Calculated properties

Formula, Case, Functional, Remark, Core-level Si 2p binding-energy shift (relative to the mean line inside the Si without the defect) [eV]
SiO2 on Si(001) (model 3), Si atom (bonded to 4 Si at 2.35 to 2.48 Å; 2.2 Å from the defect's centre; 7.6 Å into the Si from the interface) at a Si vacancy (charge -1; spin moment 1 μB; 8.8 Å into the Si from the interface) in a stack, HSE06 ΔSCF, atoms' shifts narrowly missed their lab check; one small model of the interface; the mean of any spin-split line; atoms move off their sites; the frozen core made Si's shifts 12% too large in test molecules, -0.48